Calculated properties

With r²SCAN+rVV10, we obtain for the clean MgO(100) surface with an adsorbed Ta_5 cluster (unreacted with the surface) (remark: this method missed its lab check; the flat form isn't level) an energy of the heaped or upright form less the flat-lying form of -2.37 eV.
Calculations on Si replacing Ga in GaN (charge +1, atom: N with 1 Si at 1.78 Å and 3 Ga at 2.01 to 2.02 Å, 1.8 Å from the defect) with PBEsol ΔSCF on r²SCAN geometries (remark: such values missed their lab check) yield a core-level N 1s binding-energy shift (relative to the perfect crystal) of 0.83 eV.
With r2SCAN, we obtain for an O atom (bonded to 1 In, 1 Ga and 1 Zn at 1.86 to 2.05 Å) in In-Ga-Zn oxide (amorphous, 2:1:1 metal atomic ratio) (no defects, quench #3) (remark: such values missed their lab check; a learned potential made the glass) a quadrupole coupling C_Q of ¹⁷O of 5.83 MHz and a field-gradient asymmetry η of 0.35.
With RPBE on r²SCAN+rVV10 geometries, we obtain for one Ca atom on substrate-free graphene with a hexagonal six-atom vacancy whose 6 undercoordinated edge atoms are exchanged for O (remark: the same calculation in r2SCAN+rVV10 missed its lab check) a binding energy (at its deepest site, against the free atom, positive if bound) of 1.27 eV and an energy relative to an adatom on the pristine sheet (at its deepest site) of -0.91 eV.